Calculated properties

| compound | space group | system | functional | remark | result | measured |
|---|---|---|---|---|---|---|
| C8H4MnO4 | P2/c | - | r²SCAN+rVV10 | - | layer-to-layer distance in the crystal 13.31 angstrom; shortest interlayer contact 1.96 angstrom | - |
| Mg2ZnP2 | P3m1 | zinc on the phosphorus site, 1a (0, 0, 0.61) | r²SCAN with HSE06 band edges | further charges may be stable | number of singly occupied orbitals in the +3 charge state 0.00; number of singly occupied orbitals in the +1 charge state 0.00; number of singly occupied orbitals in the 0 charge state 1; number of singly occupied orbitals in the -1 charge state 0.00; number of singly occupied orbitals in the -2 charge state 1; number of singly occupied orbitals in the -3 charge state 0.00 | - |
| rock-salt InAs | Fm-3m | (111) surface, ending in half a plane of As over In | r²SCAN | - | outward displacement of the outermost As atoms relative to the slab centre 0.04 angstrom | - |
| bismuthyl bromide | P4/nmm | - | HSE06 | - | computed E_g (1L) 3.38 eV | - |
| RbGaCr2O8 (100) | C2/m | O-terminated, with O beneath | r²SCAN | - | height of occupied surface states above the valence-band maximum (VBM) 0.50 eV; direction-averaged surface stress (tensile positive) 0.4 N/m | - |
| In3GaP4 (210) | P-43m | P-terminated, with 2 In beneath, from the bulk band edges | r²SCAN | - | VBM depth below vacuum 5.07 eV | - |
| YMgAg (10-10) | P-62m | Y-terminated, with Ag beneath | r²SCAN | - | outward displacement of the outermost Y atoms relative to the slab centre -0.21 angstrom | - |
| ZnGe0.5Si0.5P2 | I-42d | random alloy | HSE06 | - | computed band gap with SOC 1.95 eV; computed minimum vertical gap between the valence and conduction bands 2.00 eV; computed E_g bowing factor 0.08 eV | - |
| zinc blende aluminum antimonide | - | tin replacing antimony | r²SCAN+rVV10 with HSE06 band edges | further charges may be stable | acceptor ionization energy (0/−1) 0.28 eV; charge-state transition level (0/−1) under the CBM 1.48 eV | - |
| calcium monophosphide | P-62m | (Ca_P + P_Ca) defect complex, charge: 0 | r²SCAN | ends as another defect, in which an exchanged atom lies far from the site that it was given | E_f (close antisite pair) 6.52 eV | - |
| CuAlTeSe | Cc | vacant tellurium site, at the allowed chemical potentials that minimize its formation energy | r²SCAN with HSE06 band edges | further charges may be stable | defect formation energy of the +2 charge state for E_F at the valence band edge 1.62 eV; defect formation energy of the +1 charge state for E_F at the valence band edge 2.67 eV; defect formation energy of the 0 charge state for E_F at the valence band edge 2.69 eV; defect formation energy of the -1 charge state for E_F at the valence band edge 4.71 eV; defect formation energy of the -2 charge state for E_F at the valence band edge 6.09 eV | - |
| beryllia (001) | P42/mnm | BeO-terminated, with BeO beneath, from the bulk band edges | r²SCAN | - | electron affinity -0.55 eV | BeO (P63mc): electron affinity = 1.5 eV |